Simulation summary

Compound & Space group & Functional & Remark & Bulk elastic modulus [GPa] \\
\hline
monoclinic Bi$_{2}$AlGaO$_{6}$ & Cm, No. 8 & revPBE0 & doubtful: the cell is unstable against strain in DFT & 84 \\
trigonal CdAs$_{2}$O$_{6}$ & P$\bar{3}$1m, No. 162 & PET-OMAD-S (machine-learned potential) & - & 136 \\